Computed values

crystal & symmetry & functional & average nearest-neighbor distance at the 4-coordinate K site [Å] \\
\hline
KZr3O6 & Cm & r2SCAN meta-GGA & 2.510 \\